First-principles data

Hf2CN in #123 | GGA-PBEsol (remark: without LO-TO splitting) | top zone-centre optical mode 558 cm-1
SnGe in #216, at 6 GPa | PET-OMat-S (machine-learned potential) (remark: without LO-TO splitting) | top zone-centre optical mode 250 cm-1